Computed values

Calculations on a (0001)-oriented surface of Sr-Ca-Zn compound Sr2Ca2Zn3 (R-3m, #166) (8.8 Å slab) with HSE12 yield a calculated bandgap of 0.00 eV. With PET-OMAD-S (machine-learned potential), we obtain for the scandium molybdenum arsenide Sc6MoAs2 (P-62m, #189) a volume of 19.8 Å³ per atom. With vdW-DF3-opt1, we obtain for Ge8SSe6Te (P1) a calculated E_LUMO − E_HOMO of 0.174 eV. Calculations on the neutral Au vacancy in Au-Ag-Al compound Au2Ag5Al (Pbam, #55) (32-atom simulation cell, with respect to the elemental phases) with PET-MAD-S 1.6 (machine-learned potential) yield a ΔE_f of 1.26 eV. Calculations on a (11-20)-oriented surface of barium strontium copper silicide BaSrCu2Si2 (P-3m1, #164) (6.1 Å slab) with SG4 yield an electronic density of states near the Fermi level (within about 0.2 eV) of 0.680 states/eV per atom. With DFT (PBEsol), we obtain for the neutral W vacancy in Nb-W-Mo compound NbW2Mo3 (Cmmm, #65) (supercell size: 36 atoms) an electronic density of states near the Fermi level (within about 0.4 eV) of 0.587 states/eV per atom. With r2SCAN meta-GGA, we obtain for the neutral Si vacancy (site 2 of 4) in titanium niobium silicide Ti5Nb5Si6 (Cm, #8) (supercell size: 48 atoms) a mean outward relaxation of the nearest neighbours around the defect of 0.000 Å and a maximum host-atom displacement of 0.204 Å. With r²SCAN+rVV10, we obtain for Ni substituting for Co in CoSi4 (P3121) (1 in 6) an electronic density of states near the Fermi level (within about 0.4 eV) of 0.217 states/eV per atom. With r2SCAN meta-GGA, we obtain for HfZrPd2Cu2Al2 (P-4m2, #115) an electronic density of states near the Fermi level (within about 0.4 eV) of 0.388 states/eV per atom. Calculations on a (100)-oriented surface of HgGeSe (Pmn21, #31) (11.6 Å slab) with DFT (PBEsol) yield a calculated bandgap of 0.19 eV. Calculations on a substitutional Sc impurity at the Y site in Y-Ir-Zn compound YIrZn (P31m, #157) (1-in-9 replacement) with optPBE-vdW yield an electronic density of states near the Fermi level (within about 0.4 eV) of 0.472 states/eV per atom. With r2SCAN meta-GGA, we obtain for Mg2Zn3S2O3 (P1, #1) a ΔE_f of -1.71 eV atom⁻¹. With PBEsol+DMFT, we obtain for P substituting for Te (site 1 of 3) in TiPt2Se3Te3 (P3m1) (1 in 12) a largest lasting magnetic moment of any d shell in the paramagnetic regime of 0.451 μB and a largest instantaneous d-shell magnetic moment of 1.503 μB. Calculations on an ultrathin sheet of SnPt3S2Se6 (Pm, #6) (2-layer-thick film) with r²SCAN+D3(BJ)+SOC (remark: doubtful) yield a conduction band minimum below the vacuum level of 4.93 eV. Calculations on a sheet of HoSI (Pmmn) (1 layer) with DFT-LDA yield a net magnetization of 1.33 μ_B/atom. With HSE06 hybrid DFT, we obtain for a (100)-oriented surface of Rh-Co-Ni compound RhCo5Ni2 (Pmmn, #59) (8.1 Å slab) a WF of 4.46 eV.